Calculated properties

Task: estimate the GGA-PBEsol result for Rb₂TlCO₃F [P2₁/m] (remark: doubtful: the cell and its end members may not have kept one structure).
Answer: E_mix (ref. Tl₃CO₃F and Rb₃CO₃F, both P63/m) -16.00 meV/atom